Computed values

We ran r2SCAN meta-GGA on Y4TaN5 (I4, tetragonal) and found that its bulk modulus K is 168 GPa. We ran r²SCAN shifted to the HSE06 gap + SOC on W3MoTe2Se6 (P-6m2, hexagonal) and found that its calculated optical absorption onset relative to E_g is 0.69 eV, its absorption threshold for vertical transitions at α = 10 μm⁻¹ is 1.86 eV, its coefficient of direct absorption for 589 nm light is 16 per μm and its ideal solar conversion efficiency of a 0.5 micron thick PV cell without phonon-assisted absorption is 12.4 %. When KRuIO6 (P312) is calculated with r2SCAN meta-GGA, the effective density of states at the valence band edge at 300 K is 8.7e+19 cm^-3, the ΔE to next VB (same spin) is 2.30 eV and the splitting between the highest spin-up and highest spin-down valence states is 0.75 eV. We ran r2SCAN meta-GGA on CaNiGe2 (Cmcm) and found that its L* is 70, its a* coordinate in CIELAB color space is 5, its CIE b* is 4 and its chroma C* is 6. When SrNi4P2 (Cmmm, orthorhombic) is calculated with r2SCAN meta-GGA, the Ni 3d electron count per atom (filled states) is 8.9, the E_F-referenced center of mass of the occupied Ni 3d partial DOS is -2.03 eV, the P 3p electron count per atom (filled states) is 4.1 and the E_F-referenced center of mass of the occupied P 3p partial DOS is -4.44 eV. When (C12H14N2)Br2 (P-1, triclinic) is calculated with r²SCAN+rVV10, the EFG V_zz (N) is -2.43 ×10²¹ V/m², the asymmetry parameter η of the N EFG tensor is 0.20, the unsigned quadrupole coupling constant (QCC) of N is 1.20 MHz, the highest N NQR frequency is 0.962 MHz, the EFG V_zz (Br) is -1.49 ×10²¹ V/m² and the asymmetry parameter η of the Br EFG tensor is 0.76. When C26H16N2S2 (P-1) is calculated with r²SCAN+rVV10, the effective hole mass m_h parallel to [011] is 0.52 m_0 and the hole effective mass m_h* at 13° to the [01−1] axis is 28 m_0. We ran r²SCAN+U on Ba2Eu3Cu2Mn2O12 (I4/mmm, tetragonal) and found that its stiffness matrix element C11 is 271 GPa, its stiffness matrix element C12 is 115 GPa, its stiffness matrix element C13 is 78.6 GPa, its stiffness matrix element C33 is 183 GPa, its stiffness matrix element C44 is 68.2 GPa and its stiffness matrix element C66 is 98.5 GPa.